Calculated properties

| formula | symmetry | functional | high-frequency dielectric constant | vibrational part of the static dielectric constant | n | double refraction | below-gap reflectance | electronic polarisability [Å³ per formula unit] |
|---|---|---|---|---|---|---|---|---|
| double perovskite Ba2MnMoO6 | Fm-3m | r2SCAN+U and HSE06 | 4.71 | 35.3 | 2.17 | 0.000 | 0.136 | 18.2 |